gallium nitride, Sc atom occupying a Ga lattice site paired with a vacant Ga site, q = -2, S = 1/2, approximately C1 symmetry; HSE06; net spin magnetization summed over all Ga sites -0.01 electrons; net spin magnetization summed over all N sites 1.01 electrons; net spin magnetization summed over all Sc sites 0.00 electrons